PET-MAD, on structures that it relaxed and DFT didn't run on CaF2-type platinum dialuminide (111) (remark: on (111), with the saddle 0.40 eV below the gas) finished: H2O dissociation barrier starting from the gas-phase molecule, with energies and relaxed structures from a machine-learned interatomic potential = 0.00 eV